Computed values

With PBEsol, we obtain for a neutral Se vacancy in NiSe in R3m (30-atom cell) an electronic DOS in a window of about ±0.4 eV centered on the Fermi energy of 0.592 states/eV per atom. Calculations on CuAu-type BiLi with PBEsol yield an electronic DOS in a window of about ±0.4 eV centered on the Fermi energy of 0.303 states/eV per atom. Calculations on Co at the Mn position (Co<sub>Mn</sub>) in orthorhombic Fe<sub>3</sub>Mn in Cmmm (11.1% Co) with PBE (remark: doubtful) yield an electronic DOS in a window of about ±0.4 eV centered on the Fermi energy of 1.059 states/eV per atom, a spin polarization P close to the Fermi level of 25.61 %, a total spin magnetic moment of the cell of 66.95 μB and a max. atomic spin moment m<sub>s</sub> of 2.364 μB. With PBE, we obtain for Sr at the Ba position (Sr<sub>Ba</sub>) (5-fold site) in hexagonal PbAl<sub>5</sub>Ba<sub>5</sub> in P-6m2 (1 in 15) an electronic DOS in a window of about ±0.4 eV centered on the Fermi energy of 0.456 states/eV per atom. With PBEsol, we obtain for orthorhombic PtHfSi<sub>2</sub> in Pmn2<sub>1</sub> an electronic DOS in a window of about ±0.4 eV centered on the Fermi energy of 0.343 states/eV per atom. With PBE, we obtain for a neutral Si self-interstitial (Si<sub>i</sub>) in Si-II (32-atom cell) an electronic DOS in a window of about ±0.4 eV centered on the Fermi energy of 0.367 states/eV per atom. Calculations on a neutral Si vacancy (8-fold site) in C49 TiSi2 in Cmcm (30-atom cell) with LDA yield an electronic DOS in a window of about ±0.4 eV centered on the Fermi energy of 0.328 states/eV per atom. With LAK, we obtain for hexagonal Rh<sub>3</sub>LaB<sub>2</sub> in P6/mmm an electronic DOS in a window of about ±0.4 eV centered on the Fermi energy of 0.422 states/eV per atom. Calculations on monoclinic Ni<sub>5</sub>Pd<sub>3</sub> in Pm with AM05 yield an electronic DOS in a window of about ±0.4 eV centered on the Fermi energy of 1.629 states/eV per atom, a spin polarization P close to the Fermi level of -64.02 % and a max. atomic spin moment m<sub>s</sub> of 0.751 μB. With PBEsol, we obtain for a neutral Si vacancy (V<sub>Si</sub>) (site 2 of 2) in trigonal Pd<sub>6</sub>Si<sub>2</sub>Ge in P3 (27-atom cell) an electronic DOS in a window of about ±0.4 eV centered on the Fermi energy of 0.351 states/eV per atom. Calculations on Na at the Ag position (Na<sub>Ag</sub>) (3-fold site) in trigonal Pb<sub>2</sub>Ag<sub>5</sub>O<sub>6</sub> in P-31m (1 in 10) with PBEsol yield an electronic DOS in a window of about ±0.4 eV centered on the Fermi energy of 0.111 states/eV per atom. With LAK, we obtain for monoclinic Zr<sub>3</sub>Hf<sub>3</sub>N<sub>4</sub> in Cm an electronic DOS in a window of about ±0.4 eV centered on the Fermi energy of 0.500 states/eV per atom. Calculations on orthorhombic Al<sub>8</sub>MoTi<sub>3</sub> in Imm2 with vdW-DF-cx yield an electronic DOS in a window of about ±0.4 eV centered on the Fermi energy of 0.566 states/eV per atom. With PBE, we obtain for Hg substituting for Al in Ni4AlAs3 in P-6m2 (1 in 4) an electronic DOS in a window of about ±0.4 eV centered on the Fermi energy of 0.545 states/eV per atom. Calculations on orthorhombic Al<sub>9</sub>Nb<sub>2</sub>TaTi<sub>4</sub> in Pmmm with PBE yield an electronic DOS in a window of about ±0.4 eV centered on the Fermi energy of 0.607 states/eV per atom. With r2SCAN+D3(BJ), we obtain for Bi at the S position (Bi<sub>S</sub>) in trigonal PtSnSSe<sub>3</sub> in P3m1 (1 in 4) (remark: doubtful) an electronic DOS in a window of about ±0.4 eV centered on the Fermi energy of 0.194 states/eV per atom. Calculations on a neutral Se vacancy (V<sub>Se</sub>) (site 1 of 2) in triclinic Sn<sub>2</sub>S<sub>2</sub>SeTe in P1 (24-atom cell) with vdW-DF2 yield an electronic DOS in a window of about ±0.4 eV centered on the Fermi energy of 0.334 states/eV per atom. With PBE+D3(BJ), we obtain for trigonal B<sub>9</sub>GeAl<sub>2</sub>Sb<sub>12</sub> in P3m1 (middle pair) (remark: doubtful: the cells may differ in a second way, such as a distortion that only some of them made, so their differences needn't come from the stated change) an electronic DOS in a window of about ±0.4 eV centered on the Fermi energy of 0.167 states/eV per atom. Calculations on ScInNb2S4Se4 in Cm with rev-vdW-DF2 yield an electronic DOS in a window of about ±0.4 eV centered on the Fermi energy of 0.262 states/eV per atom and an excess enthalpy over a mechanical mixture of Pm InNbS<sub>2</sub>Se<sub>2</sub> and Pm ScNbS<sub>2</sub>Se<sub>2</sub> of 9.380 meV atom⁻¹. Calculations on trigonal MoSTe in P3m1 with r2SCAN+rVV10 yield an electronic DOS in a window of about ±0.4 eV centered on the Fermi energy of 0.110 states/eV per atom. With AM05, we obtain for TiNbO4 in I-4m2 (remark: doubtful) an electronic DOS in a window of about ±0.4 eV centered on the Fermi energy of 0.534 states/eV per atom. With LDA, we obtain for a neutral Mg vacancy (V<sub>Mg</sub>) in rhombohedral AgCu<sub>3</sub>Mg<sub>2</sub> in R-3m (24-atom cell) an electronic DOS in a window of about ±0.4 eV centered on the Fermi energy of 0.348 states/eV per atom. Calculations on C at the N position (C<sub>N</sub>) (site 4 of 4) in trigonal MoWN<sub>2</sub> in P3m1 (1 in 16) with r2SCAN+rVV10 yield an electronic DOS in a window of about ±0.4 eV centered on the Fermi energy of 0.329 states/eV per atom. Calculations on cubic Zn<sub>3</sub>LaO<sub>4</sub> in P-43m with PBEsol yield an electronic DOS in a window of about ±0.4 eV centered on the Fermi energy of 0.134 states/eV per atom and an excess enthalpy over a mechanical mixture of F-43m ZnO and F-43m LaO of -3.456 meV atom⁻¹. With PBEsol, we obtain for Ni at the Ir position (Ni<sub>Ir</sub>) in trigonal Co<sub>2</sub>Ir in P-3m1 (under -0.8% of biaxial strain in the (0001) plane, 25% Ni) an electronic DOS in a window of about ±0.4 eV centered on the Fermi energy of 1.121 states/eV per atom, a spin polarization P close to the Fermi level of -26.20 %, a total spin magnetic moment of the cell of 13.67 μB and a max. atomic spin moment m<sub>s</sub> of 1.687 μB. With PBE, we obtain for cubic Au in Im-3m an electronic DOS in a window of about ±0.4 eV centered on the Fermi energy of 0.285 states/eV per atom. Calculations on HfZr3N4 in Pm-3m with r²SCAN yield an electronic DOS in a window of about ±0.4 eV centered on the Fermi energy of 0.319 states/eV per atom and an excess enthalpy over a mechanical mixture of Fm-3m HfN and Fm-3m ZrN of 3.314 meV atom⁻¹. Calculations on NaCl-type YSb with vdW-DF2 yield an electronic DOS in a window of about ±0.4 eV centered on the Fermi energy of 0.143 states/eV per atom. With r²SCAN, we obtain for rhombohedral Ga<sub>6</sub>InAs<sub>2</sub>Sb<sub>5</sub> in R3m an electronic DOS in a window of about ±0.4 eV centered on the Fermi energy of 0.040 states/eV per atom. Calculations on tetragonal Ti<sub>4</sub>Zr<sub>4</sub>N<sub>5</sub> in P-4m2 with PBEsol yield an electronic DOS in a window of about ±0.4 eV centered on the Fermi energy of 0.580 states/eV per atom. With PBEsol, we obtain for Ga at the Al position (Ga<sub>Al</sub>) (11-fold site) in orthorhombic Al<sub>2</sub>Ta<sub>3</sub>Sc<sub>3</sub>N<sub>2</sub> in Amm2 (1 in 6) an electronic DOS in a window of about ±0.4 eV centered on the Fermi energy of 0.539 states/eV per atom. With r²SCAN, we obtain for cubic CoSe2 in Pa-3 an electronic DOS in a window of about ±0.4 eV centered on the Fermi energy of 0.317 states/eV per atom, a spin polarization P close to the Fermi level of 83.34 % and a max. atomic spin moment m<sub>s</sub> of 1.036 μB.